Calculated properties

We ran DFT-HSE06 on C on Si's site next to C on Si's site in 4H-SiC (P63mc) (in its lowest form at each charge) (remark: not checked against measurements) and found that its (+2/+1) charge transition level above the VBM at +1.5% hydrostatic volume change is 0.185 eV, its defect level E(+2/+1) − Ev, (001) biaxial strain of +2% is 0.172 eV, its (+2/+1) charge transition level above the VBM at -1% strain under uniaxial stress along [100], most favorable defect orientation is 0.097 eV and its (+2/+1) charge transition level above the VBM at +1% strain under uniaxial stress along [100], most favorable defect orientation is 0.157 eV.